{"formula": "Na2PtTe2", "sg": "No. 71", "xc": "r2SCAN+rVV10", "remark": "without LO-TO splitting", "highest zone-center phonon [cm⁻¹]": 184}
{"formula": "CaB2O4", "sg": "C2", "xc": "r2SCAN+rVV10", "remark": "without LO-TO splitting", "highest zone-center phonon [cm⁻¹]": 1499}
{"formula": "Sb3AsO6", "sg": "P1", "xc": "r2SCAN+rVV10", "remark": "without LO-TO splitting", "highest zone-center phonon [cm⁻¹]": 750}
{"formula": "PbGa2SiS6", "sg": "No. 1", "xc": "r2SCAN+rVV10", "remark": "without LO-TO splitting", "highest zone-center phonon [cm⁻¹]": 544}